{"compound": "hexagonal GaRhTi", "space_group": "P63/mmc, No. 194", "method": "PET-OMAD-S (machine-learned potential)", "volume [Å³ per atom]": 14}
{"compound": "tetragonal Zr3ZnN4", "space_group": "I4/mmm, No. 139", "method": "GGA-PBEsol", "volume [Å³ per atom]": 11}
{"compound": "tetragonal Zn2PtNiSr4N2", "space_group": "I4/mmm, No. 139", "method": "WC", "volume [Å³ per atom]": 21}
{"compound": "orthorhombic BaSi6N8O", "space_group": "Imm2, No. 44", "system": "at 9 GPa", "method": "PET-MAD-S 1.6 (machine-learned potential)", "volume [Å³ per atom]": 11}